Simulation summary

Formula	System	Functional	Remark	Result
α-cristobalite SiO₂(101) with 4.9 Q3 silanols per nm²	etch step (*O)3Si(OH) + HF(g) → (*O)3SiF + H2O(g) (HF replacing OH), surface unit cell of 1.63 nm²	transition-state theory on ωB97M-V//r2SCAN+rVV10 with a CCSD(T) cluster correction	r2SCAN+rVV10 missed its lab check on barriers	log10 of the rate of passing over the activation barrier in s⁻¹ per available site, gas reactant at 1 Torr, 25 °C -10.8; log10 of the rate of passing over the activation barrier in s⁻¹ per available site, gas reactant at 1 Torr, 250 °C -5.2; log10 of the rate of passing over the activation barrier in s⁻¹ per available site, gas reactant at 1 Torr, 600 °C -2.2; log10(k/s⁻¹) from the adsorbed state at 25 °C -9.5; log10(k/s⁻¹) from the adsorbed state at 250 °C 0.0; log10(k/s⁻¹) from the adsorbed state at 600 °C 5.0
Si(111), with one H on each top Si atom	etch step (*Si)SiCl3 + HF(g) → *SiH + SiCl3F(g) (HF breaking the last Si-Si back bond), 1.15 nm² cell	transition-state theory on ωB97M-V//r2SCAN+rVV10 with a CCSD(T) cluster correction	r2SCAN+rVV10 missed its lab check on barriers	log10 of the rate of passing over the activation barrier in s⁻¹ per available site, gas reactant at 1 Torr, 25 °C -30.0; log10 of the rate of passing over the activation barrier in s⁻¹ per available site, gas reactant at 1 Torr, 250 °C -15.9; log10 of the rate of passing over the activation barrier in s⁻¹ per available site, gas reactant at 1 Torr, 600 °C -8.3; log10(k/s⁻¹) from the adsorbed state at 25 °C -23.4
chlorine-covered silicon (001) 2×1 surface	reaction P(SiH3)3(g) + Cl* → P(SiH3)2* + SiH3Cl(g) (exchange with a surface group; the two bonds swap partners) at a surface Ge atom next to Ge, surface cell area 2.36 nm²	transition-state theory on r2SCAN+rVV10	not checked against measurements	log10 of the gas-surface reaction rate in s⁻¹ per free site at a reactant gas pressure of 1 Torr and 400 °C -7.3; log10 of the gas-surface reaction rate in s⁻¹ per free site at a reactant gas pressure of 1 Torr and 600 °C -5.9; log10 of the gas-surface reaction rate in s⁻¹ per free site at a reactant gas pressure of 1 Torr and 800 °C -5.0; log10 of the gas-surface reaction rate in s⁻¹ per free site at a reactant gas pressure of 1 Torr and 1000 °C -4.3; log10(k/s⁻¹) from the adsorbed state at 400 °C 2.0; log10(k/s⁻¹) from the adsorbed state at 600 °C 3.7